First-principles data

We ran mBEEF on tetragonal Ag2PS4 (I-42m) and found that its average DOS within approximately ±0.2 eV of the Fermi level is 0.485 states/eV per atom.
We ran HSE on Zr3In (P63/mmc) and found that its average DOS within approximately ±0.2 eV of the Fermi level is 0.659 states/eV per atom.
We ran LDA on orthorhombic Au2As (Immm) and found that its average DOS within approximately ±0.2 eV of the Fermi level is 0.325 states/eV per atom and its avg. Fermi velocity vF is 8.373 10⁵ m/s.
We ran HSE on tetragonal Ta7Pt (I4/mmm) (-1.5% [100] uniaxial strain) and found that its average DOS within approximately ±0.2 eV of the Fermi level is 0.586 states/eV per atom, its E_strained − E_unstrained is 2.460 meV per atom and its uniaxial stress (tension positive) is -3.102 GPa.
We ran HSE12s+SOC on tetragonal HfPdCuGa2 (I-4m2) and found that its average DOS within approximately ±0.2 eV of the Fermi level is 0.478 states/eV per atom.
When orthorhombic La2PdCu3 (Pmm2) is calculated with r²SCAN, the average DOS within approximately ±0.2 eV of the Fermi level is 0.643 states/eV per atom, the free-carrier plasma energy averaged over all directions is 4.446 eV and the product of resistivity and electron mean free path, averaged over directions is 12.84 10⁻¹⁶ Ω m².
When monoclinic HfTiTe4 (P2/m) is calculated with r²SCAN+rVV10, the average DOS within approximately ±0.2 eV of the Fermi level is 0.324 states/eV per atom.
We ran HSE on monoclinic TaWV2C4 (P2/m) and found that its average DOS within approximately ±0.2 eV of the Fermi level is 0.337 states/eV per atom.
When WC-type TaN (+1.5% biaxial strain in (10-10), no Poisson relaxation) is calculated with HSE, the average DOS within approximately ±0.2 eV of the Fermi level is 0.015 states/eV per atom, the E_strained − E_unstrained is 13.80 meV per atom and the ⟨σ∥⟩ (tension positive) is 13.31 GPa.
We ran r²SCAN+rVV10 on trigonal Al2B (P-3m1) and found that its average DOS within approximately ±0.2 eV of the Fermi level is 0.250 states/eV per atom.
We ran TASK on orthorhombic Pb2GeSi7 (Imm2) (in the Sn2GeSi7 lattice) and found that its average DOS within approximately ±0.2 eV of the Fermi level is 0.023 states/eV per atom.
When MgRh2Si (Fm-3m) is calculated with LDA, the average DOS within approximately ±0.2 eV of the Fermi level is 0.360 states/eV per atom and the avg. Fermi velocity vF is 4.290 10⁵ m/s.
As measured, unstrained MnGaGe (Cu2Sb type, P4/nmm) has an ordered moment of 1.66 μB (for Mn, M(I) site). When tetragonal MnGaGe (P4/nmm) ((100)-plane biaxial strain: -2.4%) is calculated with MS-PBEl, the average DOS within approximately ±0.2 eV of the Fermi level is 0.427 states/eV per atom, the electron spin polarization in an energy window around EF is 32.30 % and the highest spin moment of any atom is 2.369 Bohr magnetons.
When RbK3N4F2 (Cm) (at 5 GPa) is calculated with AM05, the average DOS within approximately ±0.2 eV of the Fermi level is 0.412 states/eV per atom.
We ran HSE on hexagonal AgCuGa (P-6m2) and found that its average DOS within approximately ±0.2 eV of the Fermi level is 0.218 states/eV per atom, its avg. Fermi velocity vF is 11.76 10⁵ m/s, its Hill-averaged shear modulus GH is 35.30 GPa, its VRH-averaged elastic modulus E is 94.26 GPa, its C11 is 169.7 GPa and its C12 is 79.28 GPa.
When MoTiSe2Te2 (P2/m) is calculated with rVV10, the average DOS within approximately ±0.2 eV of the Fermi level is 0.775 states/eV per atom, the Hill-averaged shear modulus GH is 20.32 GPa, the VRH-averaged elastic modulus E is 51.75 GPa and the Hill-averaged Poisson ratio is 0.274.
We ran r²SCAN on TiMo5Pt2 (P-4m2) and found that its average DOS within approximately ±0.2 eV of the Fermi level is 1.047 states/eV per atom.
When monoclinic InGa2BSb4 (Pm) (+3% biaxial strain in (001), no Poisson relaxation) is calculated with r²SCAN (remark: doubtful: the average over energy may be far from the value at the Fermi level itself, and can even change the other way), the average DOS within approximately ±0.2 eV of the Fermi level is 0.052 states/eV per atom.
When rhombohedral VNbMoP3 (R3) ((0001)-plane biaxial strain: +1.6%) is calculated with r²SCAN+D3(BJ)-ATM, the average DOS within approximately ±0.2 eV of the Fermi level is 0.471 states/eV per atom, the E_strained − E_unstrained is 6.206 meV per atom and the ⟨σ∥⟩ (tension positive) is 4.395 GPa.
We ran SCAN on tetragonal Si2Al (P4/mmm) and found that its average DOS within approximately ±0.2 eV of the Fermi level is 0.339 states/eV per atom and its avg. Fermi velocity vF is 10.75 10⁵ m/s.
Measurements on unstrained CoFe (Pm-3m) find an ordered moment of 2.9 μB (for Fe). When B2 CoFe (Pm-3m) (+2.4% biaxial strain in the (110) plane, other dimensions held) is calculated with GGA-PBEsol, the average DOS within approximately ±0.2 eV of the Fermi level is 0.770 states/eV per atom, the avg. Fermi velocity vF is 3.743 10⁵ m/s, the electron spin polarization in an energy window around EF is -59.11 %, the highest spin moment of any atom is 2.821 Bohr magnetons, the E_strained − E_unstrained is 19.88 meV per atom and the ⟨σ∥⟩ (tension positive) is 11.33 GPa.
We ran r²SCAN on V4CuGa (Cmmm) and found that its average DOS within approximately ±0.2 eV of the Fermi level is 1.283 states/eV per atom, its free-carrier plasma energy averaged over all directions is 3.689 eV and its product of resistivity and electron mean free path, averaged over directions is 9.011 10⁻¹⁶ Ω m².
When rhombohedral Sr2FeCuO6 (R-3) is calculated with rev-vdW-DF2, the average DOS within approximately ±0.2 eV of the Fermi level is 0.463 states/eV per atom, the electron spin polarization in an energy window around EF is -33.40 % and the highest spin moment of any atom is 2.353 Bohr magnetons.
We ran MN15-L on tetragonal Sb (I4/mmm) and found that its average DOS within approximately ±0.2 eV of the Fermi level is 0.670 states/eV per atom and its avg. Fermi velocity vF is 14.13 10⁵ m/s.
When rhombohedral Ag2InSnSb2 (R3m) (-2.25% [0001] uniaxial strain) is calculated with BEEF-vdW, the average DOS within approximately ±0.2 eV of the Fermi level is 0.428 states/eV per atom, the E_strained − E_unstrained is 0.610 meV per atom and the uniaxial stress (tension positive) is -0.475 GPa.
When rhombohedral BaTaP2 (R-3m) is calculated with LDA, the average DOS within approximately ±0.2 eV of the Fermi level is 0.557 states/eV per atom and the avg. Fermi velocity vF is 4.304 10⁵ m/s.
When trigonal Rh3Hg2Sb (P-3m1) is calculated with vdW-DF-cx, the average DOS within approximately ±0.2 eV of the Fermi level is 0.730 states/eV per atom.
When tetragonal LuTiSn (P4/nmm) is calculated with HISS, the average DOS within approximately ±0.2 eV of the Fermi level is 0.663 states/eV per atom.
We ran GGA-PBEsol on ZrAuGa2 (P4/mmm) and found that its average DOS within approximately ±0.2 eV of the Fermi level is 0.360 states/eV per atom, its avg. Fermi velocity vF is 6.411 10⁵ m/s, its Hill-averaged shear modulus GH is 55.55 GPa, its VRH-averaged elastic modulus E is 145.8 GPa, its C11 is 189.1 GPa and its C12 is 112.2 GPa.
When tetragonal AgPt (P4/nmm) (in the RuPt lattice) is calculated with HSE12, the average DOS within approximately ±0.2 eV of the Fermi level is 0.323 states/eV per atom and the avg. Fermi velocity vF is 10.15 10⁵ m/s.
We ran r²SCAN on tetragonal Ta2MoNi (P4/mmm) and found that its average DOS within approximately ±0.2 eV of the Fermi level is 0.866 states/eV per atom and its avg. Fermi velocity vF is 3.411 10⁵ m/s.
When orthorhombic AuGe2SiP4 (Fmm2) is calculated with MS2 (remark: doubtful: the cell's symmetry or starting geometry may have kept it from a lower structure), the average DOS within approximately ±0.2 eV of the Fermi level is 0.301 states/eV per atom.